{"compound": "TiN", "space_group": "Fm-3m", "system": "cleavage through a sheet of Fe on Ti sites in the (100) plane, 2.79 Fe per nm² or 1 per 4 primitive cells of the plane, neutral cell, cut between atomic planes 2.12 Å apart, with Ti and N outermost on both sides", "method": "RPBE on rescaled r²SCAN geometries", "remark": "not checked against measurements", "change in the rigid work of separation per Fe atom (from the pure crystal's) [eV]": -0.24, "peak traction (in rigid separation, estimated at r2SCAN's peak opening) [GPa]": 25.9, "relative change in the peak traction (from the pure crystal's, estimated at r2SCAN's peak opening) [%]": -4.0}